DFT results

A (101) slab of Ta5C3N3 (space group C2/m, monoclinic) was studied in r²SCAN, where its surface energy equals 1.44 J/m2. A (110) slab of Al2GaV (space group I4/mmm, tetragonal) was studied in r2SCAN+rVV10, where its surface energy equals 2.01 J/m2. Within r2SCAN+D4, the (010) surface of LiC32O4N2H33 (space group P1) (remark: may be polar) is found to have a surface energy of 0.13 J/m2. A (001) slab of MgLi2GeSe4 (space group I-42m, tetragonal) was studied in r2SCAN+rVV10 (remark: may be polar), where its surface energy equals 1.09 J/m2.